Simulation summary

Formula & Symmetry & System & Functional & Remark & Result \\
\hline
amorphous SiO2 with 4.1 OH per nm² & - & surface O atom (bonded to Si, and to Sb of the adsorbate; 0.3 Å below the adsorbate-free surface's top heavy atom; one of 2 alike) beside the adsorbed product of the step O-H* + O-Sb(OEt)2* → (O)2Sb(OEt)* + EtOH (earlier: Sb(OEt)3 binds at O-H and loses OEt as EtOH), coverage 0.69 per nm² & r2SCAN on r2SCAN+rVV10 geometries & one small patch, and a learned potential made the glass; the surface is metastable, as it has a lower form; the product may have lower forms & ground-state Bader charge of O -1.47 e; spread of the O 1s initial-state shifts across like atoms (highest minus lowest) 0.08 eV \\
gas-phase dissociative ionization e⁻ + BMe2Ph → BMe2⁺ + Ph + 2 e⁻ & - & - & CCSD(T)//ωB97X-D3(BJ) & not checked against measurements & thermodynamic threshold (T = 0 K) 11.08 eV \\
the aqueous cleavage of the Si-Ge bond of Si(OH)3-Ge(SiH3)3 (a cluster model of SiGe) by OH⁻ & - & 3 further explicit waters, etchant at 1 mol/L, associative path & PBE0-D3(BJ)/SMD//B3LYP-D4 & this method missed its lab check; ωB97M-V's barriers for Ge and SiGe are far above those from measured etch rates & maximum Gibbs energy rise from the reactants or any minimum to a later transition state at 25 °C 64.8 kJ mol⁻¹; log10 of the reaction rate per bond in 1/s from the Eyring equation at 25 °C with 1 M etchant 1.4 \\
the reaction HCHO* → HCO* + H* on Ir(111) precovered with 7.8 CO per nm² & - & 1.03 nm² cell & r2SCAN+rVV10//rev-vdW-DF2 & the same calculation in rev-vdW-DF2 missed its lab check on clean surfaces' barriers; the layer rearranges into a higher form than its reference, and a lower one may exist; the saddle is mainly another motion than the bond's breaking & activation energy from the adsorbed reactant 0.15 eV; E$_{TS}$ − E(separately adsorbed products) 0.81 eV \\
C & Fd$\bar{3}$m & Na$_{\mathrm{C}}$ center, total magnetic moment 1 μB for q = -2 and 0 μB for q = -3 & DD-r2SCAN & an unsure charge correction & mass-weighted displacement ΔQ between charge states -2 and -3 0.84 amu^½ Å; largest atom displacement on changing charge state, -2/-3 0.15 Å \\
c-BN & - & nearest-neighbor Si$_{\mathrm{B}}$–C$_{\mathrm{N}}$ pair, charge +1, spin 1/2, about C3v symmetry, nucleus: N with 4 B at 1.56 Å, 4.24 Å from the atom with the most spin, mean of 3 alike & r2SCAN on HSE06 geometries & probably depends on the cell's size & ¹⁴N quadrupole coupling constant e²qQ/h 0.15 MHz; ∫(ρ↑ − ρ↓) dV over the atom's Voronoi cell 0.016 electrons \\
NbSi$_2$ & P6$_2$22 & vacancy-assisted tungsten migration, on the Nb sublattice, in a pair with one Nb vacancy & PBEsol on r2SCAN geometries & not checked against measurements & E$_b$(solute–vacancy), with E$_b$ > 0 for attraction 0.20 eV \\
MgSe$_2$Zn & P$\bar{4}$m2 & Al$_{\mathrm{i}}$ center, atomically ordered alloy & r2SCAN+rVV10 with HSE06 band edges & a lower state may be missing; the host's gap may be too narrow & trap level E$_t$ − E$_v$ (0/+1) 2.40 eV; trap depth E$_c$ − E$_t$ (0/+1) 0.54 eV; trap level E$_t$ − E$_v$ (-1/0) 2.75 eV; trap depth E$_c$ − E$_t$ (-1/0) 0.19 eV \\
WF$_6$ adsorbed on bare Ge(111), with adatoms and rest atoms (2×2) & - & intact molecule, surface coverage 0.60 nm^-2 & ωB97M-V//r2SCAN+rVV10 & the same calculation in r2SCAN+rVV10 missed its lab check & adsorption energy, defined as E(adsorbate/surface) − E(surface) − E(free adsorbate) -0.73 eV \\
one additional C atom incorporated in an amorphous W$_2$N matrix & - & in a single cell, at the most stable site, nearest W atoms at 2.11, 2.14, 2.15, 2.21, 2.21, 2.21 Å & r2SCAN meta-GGA & a most stable site has a host atom moved to another place, and a lower one may have been missed; a learned potential made the glass & QTAIM charge on C -1.66 e; rough estimate of the partial volume of carbon 4.5 Å^3; largest displacement of any host atom (here N) 3.10 Å \\
In$_2$O$_3$:Te (Ia-3, [Te] = 9.5×10²⁰ cm⁻³, 3.12% of In sites) & - & uncharged dopants in a regular array, each next to 6 oxygen atoms, r2SCAN lattice as before doping, point symmetry 3 at the dopant, SOC ignored & TASK on r2SCAN geometries & not checked against measurements; another form is close in energy, and other methods may prefer it & Fermi level position with respect to the conduction band edge (E$_F$ − E$_c$) 0.906 eV \\
SiHI2 adsorbed on Si-terminated IrSi(011) (axes b < a < c) precovered with 19.1 Ir per nm² & - & 1.57 nm² cell & RPBE//rev-vdW-DF2 & the same calculation in rev-vdW-DF2 missed its lab check on clean surfaces; the surface itself rearranges; an adsorbed state may be short-lived & formation energy relative to HI(g), SiH$_4$(g) and H$_2$(g) -2.85 eV \\
clean Cu$_2$O(111) surface & - & C atom (in C2F3O2; bonded to 2 O and C) of reacted CF3COOH (split into C2F3O2 (on Cu) and H (on O)), adsorbed at an areal density of 0.81/nm² & r2SCAN ΔSCF on r2SCAN+rVV10 geometries & not checked against measurements; another termination may be more stable; the surface is metastable, as it has a lower form; includes a rearrangement of the slab; other products may be lower; less sure, as electrons probably drifted into a level that the hole pulls down & C 1s core-electron binding energy shift (ΔCEBE) relative to C bound to 2 O and C in an isolated CF$_3$COOH molecule -3.37 eV; final-state contribution to the C 1s core-level shift relative to C bonded to 2 O and C in gas-phase CF$_3$COOH -2.90 eV \\
protolysis reaction HfI$_4$(g) + CH$_3$CH(CH$_3$)OH(g) → Hf(CH$_3$CH(CH$_3$)O)I3(g) + HI(g) & - & - & transition-state theory with Eckart tunneling on ωB97M-V//ωB97X-D3(BJ) & this method missed its lab check on rates & log₁₀ of the rate coefficient in cm³ molecule⁻¹ s⁻¹ at 100 °C in the high-pressure limit -13.9; log₁₀ of the rate coefficient in cm³ molecule⁻¹ s⁻¹ at 200 °C in the high-pressure limit -14.1; log₁₀ of the rate coefficient in cm³ molecule⁻¹ s⁻¹ at 300 °C in the high-pressure limit -14.2; log₁₀ of the rate coefficient in cm³ molecule⁻¹ s⁻¹ at 400 °C in the high-pressure limit -14.3 \\
B1 MgO & - & nearest-neighbor Li$_{\mathrm{Mg}}$–Ga$_{\mathrm{Mg}}$ pair, charge -1, spin 1/2, about C2v symmetry, nucleus: O with 1 Ga at 2.03 Å, 4 Mg at 2.07 to 2.10 Å and 1 Li at 2.21 Å, 2.03 Å from the atom with the most spin, mean of 2 alike & PBEsol on HSE06 geometries & this charge is never the stable one & a$_{iso}$(¹⁷O) -98.5 MHz; anisotropic ¹⁷O hyperfine coupling constant b (A∥ = a + 2b) -8.76 MHz; quadrupolar coupling constant χ of oxygen-17 -2.42 MHz; ∫(ρ↑ − ρ↓) dV over the atom's Voronoi cell 0.063 electrons \\
dissociation of adsorbed Mo(CH$_2$CHCHCH$_2$)$_3$ into adsorbed Mo(CH$_2$CHCHCH$_2$)$_2$(CH$_2$CHCHCH) and H on CH$_2$CHCHCH$_2$-precovered Mo(110) (1.7 CH$_2$CHCHCH$_2$ per nm²) & - & simulation cell of 1.75 nm² in the surface plane & harmonic transition-state theory on RPBE//rev-vdW-DF2 & may be too fast, as any rise to the separated fragments isn't counted & log10 k$_f$(200 °C) in s⁻¹ 11.9; log10 k$_f$(300 °C) in s⁻¹ 12.2; log10 k$_f$(400 °C) in s⁻¹ 12.3 \\
the gas-phase ion-pair formation e⁻ + Cr(CO)5(PF3) → Cr(CO)5⁺ + PF3⁻ + e⁻ & - & - & ωB97M-V//ωB97X-D3(BJ) & not checked against measurements; far from the other functionals; the double hybrid and the other functionals disagree; a ground state's spin is unsure & thermodynamic threshold (T = 0 K) 9.47 eV \\
HfO$_2$:Y,P (3.12 and 3.12 cat%, respectively) in the monoclinic P21/c phase & - & fully relaxed, single Hf$_{30}$YPO$_{64}$ SQS & r2SCAN+rVV10 & - & mean Born effective charge on Y atoms 3.91 e; mean Born effective charge on Hf atoms 5.10 e; mean Born effective charge on P atoms 3.90 e; mean Born effective charge on O atoms -2.51 e \\
reaction Zr(MeCp)2(CH3)* → Zr(MeCp)2* + CH3* on Si-terminated ZrSi2(021) (axes c < a < b) & - & - & rev-vdW-DF2 & this method missed its lab check; the barrier may be too low, as DFT didn't follow the whole path & activation energy from the adsorbed reactant 0.49 eV \\
dimerized Si(100) (2×1) with a single Br chemisorbed on every dimer atom & - & one impact of a neutral 50 eV Ar atom, 55° off-normal incidence, trajectory 1.80 Å from Br sitting 2.1 Å above the top and 1.84 Å from Br sitting 2.1 Å above the top, 0 K substrate, depths referenced to the uppermost host atom, positive downward, negative above it & r2SCAN molecular dynamics & one trajectory, not a mean & E$_{kin}$,slab(t = 26 fs) 0.04 eV; E$_{kin}$,slab(t = 30.4 fs) 0.30 eV; E$_{kin}$,slab(t = 77.1 fs) 6.45 eV; E$_{kin}$,slab(t = 104.2 fs) 8.87 eV; E$_{kin}$,slab(t = 133.9 fs) 20.01 eV; E$_{kin}$,slab(t = 224.8 fs) 7.74 eV \\
amorphous In-Ga-O with In:Ga = 1:5 & - & O atom (bonded to 3 Ga; 2.86 Å from the defect) at an O vacancy with one H 3.0 Å away (charge -1; as H on metal; the missing O was bonded to 3 Ga; the metals nearest to the vacant site are Ga at 1.4 Å, Ga at 1.7 Å, Ga at 2.2 Å, Ga at 3.5 Å and Ga at 3.5 Å) & HSE06 on r2SCAN geometries & such values missed their lab check; a learned potential made the glass; metals trap two of the electrons, and in HSE06 such forms are almost never as stable as charge +1; includes a lasting rearrangement of the glass & electric quadrupole coupling constant C_Q of the O-17 nucleus 5.06 MHz \\
rock-salt-structured BaO with Ba-site Mg substitution (1 in 16 f.u.) & - & stress σ = 0 & GGA-PBEsol & not checked against measurements & energy referenced to 0.937 BaO and 0.063 MgO in the rock-salt structure 90.4 meV per formula unit \\
reaction Ta((CH3)3CN)(N(CH3)2)(NH2)* → Ta((CH3)3CN)(HN(CH3)2)(NH)* on N-terminated ε-TaN(10-11) & - & - & r2SCAN+rVV10//rev-vdW-DF2 & this method puts whole depositions too far uphill & reaction energy E$_{rxn}$, non-interacting separate adsorbates 0.13 eV \\
amorphous In-Zn-O with In:Zn = 2:1 & - & In atom (with a share of the trapped electrons; neighbours O at 2.07, 2.11 and 2.15 Å; nearest metal In at 2.94 Å; 3.76 Å from the defect) at an O vacancy holding one H (charge -1; as H on metal; the missing O was bonded to 3 In and 1 Zn; nearest metals In at 1.8 Å, In at 2.3 Å, Zn at 2.7 Å, In at 3.7 Å and In at 3.8 Å) & LAK on r2SCAN geometries & such values missed their lab check, which had only other elements; a learned potential made the glass; it may ionize in a larger cell; metals trap two of the electrons, and in HSE06 such forms are almost never as stable as charge +1 & ¹¹⁵In NMR quadrupolar coupling parameter C_Q -201 MHz; asymmetry parameter of the nuclear quadrupole interaction 0.71 \\